rev-vdW-DF2 run on α-cristobalite SiO2(101) with 4.9 single silanols per nm², band of the torsion of OH2 bonded to La (mixed with the rock of OH2 bonded to La; one mode per cell) at the reacting site after the step La-O-H* + Hf(NMe2)4 → La-O-Hf(NMe2)3* + HNMe2 (earlier: LaCp3 binds at O-H and loses Cp as CpH, then H2O replaces the grafted group's Cp with OH, releasing CpH (twice)), 1.6 nm² cell (remark: such values missed their lab check in r2SCAN+rVV10; other bonds also changed, which the equation doesn't show; the product may have lower forms) finished: harmonic wavenumber = 503 cm-1